DFT results

Q: What does PET-OMat-S (machine-learned potential) give for CuGa₂Te₄ (space group P-42m, tetragonal)?
A: The c44 is 19.75 GPa, the Poisson's ratio νH in the Hill approximation is 0.305, the polycrystalline longitudinal elastic wave velocity vl is 2.966 km s⁻¹, the S-wave velocity of the polycrystalline material is 1.570 km s⁻¹ and the elastic Debye temperature θD is 167.8 K.

Q: What does Stillinger-Weber (force field) give for Cd₃ZnS₃Te (space group R3m, rhombohedral)?
A: The c44 is 32.40 GPa, the Poisson's ratio νH in the Hill approximation is 0.267, the polycrystalline longitudinal elastic wave velocity vl is 4.592 km s⁻¹, the S-wave velocity of the polycrystalline material is 2.590 km s⁻¹ and the elastic Debye temperature θD is 290.9 K.